Simulation summary

hexagonal V2RuN (space group No. 194) / r2SCAN meta-GGA / real part of the dielectric function at 633 nm: -1.7 / imaginary relative permittivity (2nk) at 633 nm: 42
triclinic C24H26N4Ni2O16 (space group No. 2) / HSE06 hybrid DFT / calculated electronic band gap: 3.6 eV
cubic Cs2KLuCl6 (space group No. 225) / r2SCAN+rVV10 / E(VB) − E(VB−1): 0.00 eV
monoclinic K2CaAs2O7 (space group No. 14) / r2SCAN meta-GGA / EFG Vzz (Ca): -0.66 ×10²¹ V/m² / electric field gradient asymmetry η at the calcium nucleus: 0.70 / Ca quadrupolar coupling constant CQ (absolute value): 0.647 MHz / highest Ca NQR frequency: 0.132 MHz
rhombohedral Sr2CaPt7Si2 (space group No. 166) / r2SCAN meta-GGA / lightness (L*): 79 / a* value: 3 / b*: 4 / C* (CIELAB color): 5
trigonal InSnAsSe (space group No. 156) / r2SCAN+rVV10 / arsenic 4s occupation number per atom: 1.7 / mean energy of the filled arsenic 4s states measured from the valence band edge: -10.67 eV / arsenic 4p occupation number per atom: 3.5 / mean energy of the filled arsenic 4p states measured from the valence band edge: -2.91 eV / selenium 4p occupation number per atom: 4.5 / mean energy of the filled selenium 4p states measured from the valence band edge: -3.59 eV
cubic K9Fe2S7 (space group No. 198) / r2SCAN+rVV10 / rate of change of the band gap with pressure: 4.2 meV/GPa / calculated volumetric deformation potential of the energy gap: -0.11 eV / calculated volume deformation potential of the minimum direct band gap: -0.12 eV / log-log slope of magnetic moment versus volume: 0.05 / modulus of hydrostatic compression: 25.6 GPa
Rb3Y2TiTe6 (space group C2/m) / r2SCAN+rVV10 / volume per atom: 35 Å³/atom
rhombohedral ordered Hf0.5Zr0.5Mn2 (space group No. 160) / r2SCAN meta-GGA / log-log slope of magnetic moment versus volume: 1.69 / modulus of hydrostatic compression: 72.9 GPa
triclinic CsAsBrF3 (space group No. 2) / r2SCAN meta-GGA / stiffness coefficient c11: 16.6 GPa / stiffness coefficient c12: 7.8 GPa / stiffness coefficient c13: 14.6 GPa / stiffness coefficient c22: 23.1 GPa / stiffness coefficient c23: 10.6 GPa / stiffness coefficient c33: 22.8 GPa
ScZrMo2C3 (space group Cm) / r2SCAN meta-GGA / volume per atom: 13 Å³/atom
orthorhombic CsAuPaTe3 (space group No. 63) / r2SCAN+rVV10 / EFG Vzz (Cs): 3.72 ×10²¹ V/m² / electric field gradient asymmetry η at the cesium nucleus: 0.46 / Cs quadrupolar coupling constant CQ (absolute value): 0.309 MHz / highest Cs NQR frequency: 0.065 MHz
YCoIrB2 (space group I-4m2) / r2SCAN meta-GGA / bare plasma frequency ωpl: 4.64 eV / vF,rms: 6.09 ×10⁵ m/s / ρ·λ: 14.5 ×10⁻¹⁶ Ω m² / ħω_p,min: 4.11 eV / largest principal value of ωp: 5.55 eV / ρλ along the most favorable axis: 10.6 ×10⁻¹⁶ Ω m²
orthorhombic Y2AgZn5 (space group No. 63) / r2SCAN meta-GGA / EFG Vzz (Ag): 9.63 ×10²¹ V/m² / electric field gradient asymmetry η at the silver nucleus: 0.26
orthorhombic Mn2C (space group No. 58) / r2SCAN meta-GGA / net spin moment: 1.8 μB/atom
trigonal LiCu5Br6 (space group No. 156) / r2SCAN+rVV10 shifted to the HSE06 gap / index of refraction at 589 nm for light polarized perpendicular to the c-axis: 2.08 / c-axis refractive index at 589 nm: 2.11